Computed values

Calculations on a W adatom on Ag(111) with r²SCAN+rVV10 yield a nearest-neighbour distance to Ag at the saddle point for the most facile hop of 2.69 angstrom, a height above the topmost atom of the clean surface at the saddle point of the lowest-barrier hop of 2.08 angstrom, an atoms-in-molecules (AIM) charge at the saddle point of the minimum-barrier hop of 0.24 e and a magnitude of the adatom's Hirshfeld magnetic moment (spin only) at the easiest hop's transition state of 4.35 μB.